adlayer of atomic Si on Si-terminated tetragonal WSi2(112), 1.24 nm² cell | RPBE//rev-vdW-DF2 (remark: not checked against measurements) | E_f per adsorbate at 0.8 nm⁻² (average, referenced to SiH4(g) and H2(g)): 0.05 eV | E_f per adsorbate at 2.4 nm⁻² (average, referenced to SiH4(g) and H2(g)): 0.06 eV | E_f per adsorbate at 4.8 nm⁻² (average, referenced to SiH4(g) and H2(g)): 0.03 eV | E_f per adsorbate at 12.1 nm⁻² (average, referenced to SiH4(g) and H2(g)): 0.14 eV
SiH3-covered Mo(111), 1.2 nm² cell | r2SCAN+rVV10//rev-vdW-DF2 (remark: lies above a mixture of thinner and denser layers in rev-vdW-DF2) | E_f per adsorbate at 1.7 nm⁻² (average, referenced to SiH4(g) and H2(g)): -3.08 eV | E_f per adsorbate at 2.5 nm⁻² (average, referenced to SiH4(g) and H2(g)): -3.17 eV | E_f per adsorbate at 3.3 nm⁻² (average, referenced to SiH4(g) and H2(g)): -3.24 eV | E_f per adsorbate at 4.2 nm⁻² (average, referenced to SiH4(g) and H2(g)): -3.26 eV